DFT results

Crystal, Theory, Shortest distance across [Å]
Fe(110) (Im-3m) grown on TiSi2(010) (Cmcm), r²SCAN+rVV10, 2.26